DFT results

[one-shot HSE06 on r²SCAN+rVV10 orbitals and geometries] isolated slab with 6 metal-atom layers built from bulk P21/c Hf₀.₅Zr₀.₅O₂ in the (1̄11) orientation, Hf/Zr alternate-plane ordering, clean, 2 Nd-for-Hf substitution and 1 V_O per 44 Å² surface unit cell, dopants in the surface cation plane (remark: the same calculation in r2SCAN+rVV10 missed its lab check): ΔE_seg from the slab center, negative if favorable = -1.300 eV per Nd